{"formula": "S in the Σ5 (001) twist grain boundary of FCC Cu", "case": "one segregated atom for every 0.64 nm² of boundary", "xc": "r2SCAN", "remark": "this method missed its lab check", "segregation energy from a substitutional site in bulk Cu (negative if bound) (most stable site) [eV]": -0.70}
{"formula": "reaction SiO* → O* + Si* on Ru/Si-terminated CsCl-type RuSi(110)", "xc": "RPBE//rev-vdW-DF2", "remark": "not checked against measurements; a pose that displaces a surface atom is lower", "reaction energy (each species adsorbed separately) [eV]": 0.78}